We ran DFT (r2SCAN) on Dy2MoO6 in C2/c and found that its modulus of rigidity is 59.0 GPa, its tensile modulus is 154 GPa, its transverse contraction ratio is 0.30, its ρ_calc is 7.53 g/cm^3, its bulk modulus under hydrostatic loading is 129 GPa and its universal anisotropy is 0.51.

When HfZr3BN3 in Pm-3m is calculated with DFT (r2SCAN), the modulus of rigidity is 163 GPa, the tensile modulus is 398 GPa, the transverse contraction ratio is 0.22, the ρ_calc is 8.39 g/cm^3, the bulk modulus under hydrostatic loading is 239 GPa and the universal anisotropy is 0.07.

When La2Ga2Ge in Cmcm is calculated with DFT (r2SCAN), the modulus of rigidity is 45.9 GPa, the tensile modulus is 113 GPa, the transverse contraction ratio is 0.23, the ρ_calc is 6.50 g/cm^3, the bulk modulus under hydrostatic loading is 69.1 GPa and the universal anisotropy is 0.38.

We ran r²SCAN+rVV10 on Sr3GeP4 in Pnma and found that its modulus of rigidity is 29.8 GPa, its tensile modulus is 73.9 GPa, its transverse contraction ratio is 0.24, its ρ_calc is 3.83 g/cm^3, its bulk modulus under hydrostatic loading is 47.2 GPa and its universal anisotropy is 0.30.

When LaMg5Pd2 in Immm is calculated with DFT (r2SCAN), the modulus of rigidity is 20.9 GPa, the tensile modulus is 56.0 GPa, the transverse contraction ratio is 0.34, the ρ_calc is 4.45 g/cm^3, the bulk modulus under hydrostatic loading is 57.1 GPa and the universal anisotropy is 0.88.

When HfNi2ZnAl4 in I4/mmm is calculated with DFT (r2SCAN), the modulus of rigidity is 87.1 GPa, the tensile modulus is 215 GPa, the transverse contraction ratio is 0.23, the ρ_calc is 6.86 g/cm^3, the bulk modulus under hydrostatic loading is 133 GPa and the universal anisotropy is 0.09.

We ran DFT (r2SCAN) on Ca2Y3S6 in C2/m and found that its modulus of rigidity is 41.3 GPa, its tensile modulus is 101 GPa, its transverse contraction ratio is 0.23, its ρ_calc is 3.40 g/cm^3, its bulk modulus under hydrostatic loading is 61.1 GPa and its universal anisotropy is 0.40.

When Mo2Fe3Si in P63/mmc is calculated with DFT (r2SCAN), the modulus of rigidity is 124 GPa, the tensile modulus is 312 GPa, the transverse contraction ratio is 0.26, the ρ_calc is 8.44 g/cm^3, the bulk modulus under hydrostatic loading is 217 GPa and the universal anisotropy is 0.06.

When Ag7Al in Fm-3m is calculated with DFT (r2SCAN), the modulus of rigidity is 33.5 GPa, the tensile modulus is 91.0 GPa, the transverse contraction ratio is 0.36, the ρ_calc is 9.56 g/cm^3, the bulk modulus under hydrostatic loading is 108 GPa and the universal anisotropy is 1.4.

We ran DFT (r2SCAN) on Sr3Ag2O5 in Immm and found that its modulus of rigidity is 50.8 GPa, its tensile modulus is 130 GPa, its transverse contraction ratio is 0.28, its ρ_calc is 6.05 g/cm^3, its bulk modulus under hydrostatic loading is 93.6 GPa and its universal anisotropy is 1.5.

When Sc3Ru3Ge2B in P-62m is calculated with DFT (r2SCAN), the modulus of rigidity is 99.4 GPa, the tensile modulus is 248 GPa, the transverse contraction ratio is 0.25, the ρ_calc is 7.38 g/cm^3, the bulk modulus under hydrostatic loading is 164 GPa and the universal anisotropy is 0.08.

When YMg2Pt4Al in R-3m is calculated with DFT (r2SCAN), the modulus of rigidity is 32.9 GPa, the tensile modulus is 90.5 GPa, the transverse contraction ratio is 0.38, the ρ_calc is 11.5 g/cm^3, the bulk modulus under hydrostatic loading is 116 GPa and the universal anisotropy is 2.1.